Simulation summary

* As2BaHfO8 (P-3): MACE-MPA-0+D3(BJ) (machine-learned potential) (remark: without LO-TO splitting) top optical phonon 908 cm⁻¹
* MgAgCl3 (R-3): r²SCAN+D3(BJ)-ATM computed band gap 3.66 eV
* Mg2Hg3Se3Te2 (R3m), +1.5% biaxial strain in the (0001) plane: HSE06 energy relative to the unstrained cell 3.401 meV/atom, mean in-plane stress, positive in tension 1.169 GPa
* C2SbTeZr4 (P-6m2): LDA density of states within about 0.2 eV of the Fermi level 0.402 states/eV per atom